1. orthorhombic CaIn2Te4 (Cccm, No. 66): HSE06 hybrid DFT calculated minimum direct band gap 1.82 eV
2. tetragonal ThRhP (I41md, No. 109), element: Rh: r2SCAN meta-GGA average screening contribution to the Rh 3d5/2 shift 0.41 eV
3. AgTh3AsO5 (P4/nmm): r2SCAN meta-GGA D_calc 9.88 g/cm³, energy relative to competing phases 2 meV atom⁻¹, atomisation energy per atom 7.11 eV/atom
4. CsSn2IBr4 (I4/mcm): r2SCAN+rVV10 D_calc 4.65 g/cm³, energy relative to competing phases 23 meV atom⁻¹, atomisation energy per atom 2.98 eV/atom
5. Zr2InC MAX phase: r2SCAN+rVV10 D_calc 7.04 g/cm³, energy relative to competing phases -32 meV atom⁻¹, atomisation energy per atom 6.43 eV/atom, N(EF) 0.26 per eV per atom [measured: density = 7.1 g/cm³]
6. CsSiCl3 (R3m): r2SCAN+rVV10 magnetic moment 0.00 μB per atom
7. monoclinic CuSe2Cl (P21/c, No. 14): r2SCAN+rVV10 D_calc 4.58 g/cm³, energy relative to competing phases -24 meV atom⁻¹, atomisation energy per atom 3.09 eV/atom
8. cubic Li2RhGe (Fm-3m, No. 225): r2SCAN meta-GGA volume 12.5 Å^3/atom